We ran r2SCAN on HSE06 geometries on Pd_Zn in OZn (charge -1, spin 1/2, about Cs symmetry, nucleus: Zn with 4 O at 1.95 to 1.98 Å, 2.96 Å from the atom with the most spin, mean of 2 alike) (remark: the isotropic part lacks core polarization) and found that its a_iso(⁶⁷Zn) is -6.95 MHz and its ⁶⁷Zn anisotropic hyperfine constant b (A∥ = a + 2b) is -0.77 MHz.

When the (Zn_Ga + Al_Ga) complex in β-Ga₂O₃ (C2/m, No. 12) (charge 0, spin 1/2, on the Ga site with 4 O at a mean 1.84 Å and the Ga site with 6 O at a mean 2.00 Å, about C1 symmetry, nucleus: Zn with 4 O at 1.89 to 2.03 Å, part of the defect, 2.03 Å from the atom with the most spin) is calculated with HSE06 (remark: the isotropic part lacks core polarization), the a_iso(⁶⁷Zn) is -10.4 MHz and the ⁶⁷Zn anisotropic hyperfine constant b (A∥ = a + 2b) is -1.22 MHz.